Compound	Symmetry	Theory	Remark	Result
uranium palladium antimonide (UPdSb)	P63/mmc, No. 194	PBEsol+SOC	doubtful: this method may have relaxed the cell to another structure than the given one	electronic DOS in a window of about ±0.2 eV centered on the Fermi energy 1.633 states/eV per atom
hafnium gold nitride (Hf3AuN)	Pm-3m, No. 221	DFT-PBEsol	-	electronic DOS in a window of about ±0.2 eV centered on the Fermi energy 0.525 states/eV per atom; G_Hill 93.13 GPa; E_VRH 240.5 GPa; elastic modulus C11 364.9 GPa; elastic modulus C12 105.5 GPa; elastic modulus C44 74.43 GPa
manganese palladium nitride (MnPdN2)	I-42d, No. 122	DFT-PBEsol	-	electronic DOS in a window of about ±0.2 eV centered on the Fermi energy 0.747 states/eV per atom
Pt-Pd-Co compound Pt3PdCo4	P4mm, No. 99	DFT-r2SCAN	-	electronic DOS in a window of about ±0.2 eV centered on the Fermi energy 0.801 states/eV per atom; DOS spin polarization near E_F -63.43 %; highest spin magnetic moment among all atomic sites 2.206 Bohr magnetons; orbital part of the moment on the most strongly magnetic element 0.086 Bohr magnetons